otherwise H-terminated diamond(110), reaction NH2* → NH* + H* (decomposition of an adsorbed fragment; the group's H moves to a surface C atom that is bonded to its site) at two bonded surface atoms (C-NH2 and bare C), 1.07 nm² surface cell by r²SCAN+rVV10 -> length of the new H-C bond in the product 1.09 Å